Simulation summary

clean (0001) surface of ruthenium, reaction [C2H3O2]* + TiCl4 → Cl* + [C2H3O2]TiCl3* at a full inhibitor layer of acetic acid (bound by AcOH → C2H3O2* + ½ H2; 7.6 per nm²), lateral cell area: 1.57 nm² by r2SCAN+rVV10 (remark: not checked against measurements) => transition-state level, with the zero of energy at the separated reactants 1.15 eV
Al₂O₃ in non-crystalline form, reaction Al-O + H2O → Al-OH + H-O of one molecule with one Al-O bond, averaged over 3 representative bonds by rev-vdW-DF2 on r2SCAN+rVV10 geometries (remark: barely checked against measurements; a learned potential made the glass; probably about 0.2 eV too low, to judge by coupled cluster on molecules; the search is unsure in glasses with a metal; many such bonds gave no path; at some sites the attacked bond doesn't fully break; at some sites it includes a lasting rearrangement of the glass; at some sites a higher saddle may lie on the way) => energy of the activated complex relative to the free gas and the bare glass 2.26 eV
amorphous SiO₂ surface bearing 4.1 OH groups per nm², reaction O-H* + Ru(EtCp)2 → O-Ru(EtCp)* + EtCpH (Ru(EtCp)2 = bis(ethylcyclopentadienyl)ruthenium) at a full inhibitor layer of (3-aminopropyl)triethoxysilane (bound by APTES + H* → SiC7H18NO2* + C2H6O; 1.4 per nm²), lateral cell area: 1.45 nm² by HSE06-D3(BJ)//r2SCAN+rVV10 (remark: not checked against measurements; an unconfirmed saddle; one patch of a glass that a learned potential made; the slab has a lower form) => transition-state level, with the zero of energy at the separated reactants 1.96 eV, barrier height measured from the adsorbed state 2.85 eV
amorphous HfO2 with 6.7 OH per nm², carrying the product of O-H* + RuCp2 → O-Ru(C5H5)* + CpH, reaction Ru(C5H5)* + H2 → RuH(C5H5)* + H* (with that H on an atom that held the fragment), lateral cell area: 1.19 nm² by rev-vdW-DF2//r2SCAN+rVV10 (remark: not checked against measurements; one patch of a glass that a learned potential made) => transition-state level, with the zero of energy at the separated reactants 0.58 eV, reaction energy from the separated reactants to the adsorbed products 0.56 eV
clean (100) surface of TiN, reaction Ru(EtCp)2 → C14H17Ru* + H* (by C-H scission, on the surface's metal atoms; Ru(EtCp)2 = bis(ethylcyclopentadienyl)ruthenium) at a full inhibitor layer of trimethoxy(phenyl)silane (bound by SiPh(OMe)3 → SiC8H11O2* + CH3O*; 1.1 per nm²), less one molecule per cell,, lateral cell area: 1.78 nm² by rev-vdW-DF2//r2SCAN+rVV10 (remark: not checked against measurements; from a constrained structure, not a true saddle; other bonds change too) => transition-state level, with the zero of energy at the separated reactants 0.10 eV, barrier height measured from the adsorbed state 1.18 eV, shift of the transition-state energy by the inhibitor, inhibited less uninhibited surface, each at its best site -0.38 eV
amorphous Si3N4 with 4.3 NH2 and 4.3 NH per nm², reaction [C5H7O2]* + Ru(EtCp)2 → EtCp* + [C5H7O2]Ru(EtCp) (Ru(EtCp)2 = bis(ethylcyclopentadienyl)ruthenium) at a full inhibitor layer of acetylacetone (enol) (bound by Hacac + NH2* → C5H7O2* + NH3; 3.4 per nm²), less one molecule per cell,, 1.16 nm² cell by optB88-vdW//r2SCAN+rVV10 (remark: not checked against measurements; from a constrained structure, not a true saddle; its edge-sharing tetrahedra may be unusually reactive; one patch of a glass that a learned potential made; the slab has a lower form) => transition-state level, with the zero of energy at the separated reactants 5.36 eV, barrier height measured from the adsorbed state 6.45 eV
clean (110) surface of tungsten, reaction [C4H3N]H* + HfCp(NMe2)3 → [C4H3N]Hf(C5H5)(NMe2)2* + HNMe2 (HfCp(NMe2)3 = (cyclopentadienyl)tris(dimethylamido)hafnium) at a full inhibitor layer of pyrrole (bound by pyrrole → C4H4N* + ½ H2; 4.7 per nm²), less one molecule per cell,, lateral cell area: 1.48 nm² by rev-vdW-DF2//r2SCAN+rVV10 (remark: not checked against measurements; from a constrained structure, not a true saddle) => transition-state level, with the zero of energy at the separated reactants -0.18 eV, barrier height measured from the adsorbed state 0.79 eV